Compound	System	Method	Remark	Orientationally averaged ε∞
HfO2:Ca,Mo (6.25 and 6.25 cat%, respectively) in the monoclinic P21/c phase	fully relaxed Hf28Ca2Mo2O64 supercell, one special quasi-random structure	r2SCAN+rVV10	not checked against measurements	4.82
aluminum and tungsten co-doped tetragonal-phase ZrO2 (P42/nmc), at 6.25% and 3.12% of cation sites, respectively	fully relaxed Zr29Al2WO64 supercell, one special quasi-random structure	DFT-PBEsol	not checked against measurements; the tetragonal cell is distorted, and is tetragonal only on average	5.44
HfO2:Ti (25 cat%) in the monoclinic P21/c phase	fully relaxed Hf24Ti8O64 supercell, one special quasi-random structure	DFT (LDA)	not checked against measurements	5.57
ZrO2 with the monoclinic P21/c structure, Tm acceptors on 12.5% of the cation sublattice, O-site vacancies (3.12%) providing charge compensation	fully relaxed Zr28Tm4O62 supercell, one special quasi-random structure	r2SCAN+rVV10	not checked against measurements	4.68